Calculated properties

compound  symmetry  theory  volume [Å³ per atom]
cubic Sr₃Te₂Br₂  #199  r2SCAN+rVV10  34.3
cubic Rb₃TlF₄  #221  r2SCAN  22.1
triclinic GaVSi₇O₁₈  #1  r2SCAN+rVV10  12.8
Ti5Ta2N8  R-3m  r2SCAN  9.8
orthorhombic La₂BeB₇  #26  r2SCAN  12.0
Mo5As4  I4/m  r2SCAN  16.9
triclinic Ge₃₄Sb₅  #2  r2SCAN+rVV10  24.0
K2LiGdH6  Fm-3m  r2SCAN+rVV10  15.6